Calculated properties

When cubic Ti₃ScSr₄O₁₂ (Im-3m, cubic) is calculated with r2SCAN, the electric field gradient Vzz at Sr is 0.35 ×10²¹ V/m², the η of the EFG at Sr is 0.00, the size of the Sr NMR quadrupolar coupling CQ is 2.57 MHz, the highest Sr NQR frequency is 0.429 MHz, the electric field gradient Vzz at Sc is 0.00 ×10²¹ V/m² and the electric field gradient Vzz at Ti is -5.34 ×10²¹ V/m².
When monoclinic Sn₄Ir₂Y₃ (C2/m, monoclinic) is calculated with r2SCAN, the shear modulus μ is 40.4 GPa, the Young's modulus (Y) is 105 GPa, the Poisson's ratio is 0.30, the density is 8.81 g cm⁻³, the bulk modulus under hydrostatic loading is 85.3 GPa and the universal anisotropy factor AU is 1.4.
We ran r2SCAN on MgPtF6 (R-3) and found that its band gap Eg neglecting spin-orbit coupling (r2SCAN) is 3.03 eV.
When monoclinic Ta₂Mg₂CuO₈ (C2/c, monoclinic) is calculated with r²SCAN+U, the formation energy is -2.8 eV per atom.